Calculated properties

Compound  System  Functional  Bond length O-C [Å]  Bond length O-Ti (to the surface) [Å]  Height above the adsorbate-free surface's top heavy atom [Å]
pristine (101) facet of anatase TiO$_2$  O atom (bonded to C, and to Ti of the surface; one of 2 alike) of intact adsorbed Mo(CO)6, coverage 0.86 per nm²  r2SCAN+rVV10  1.15  2.58  1.6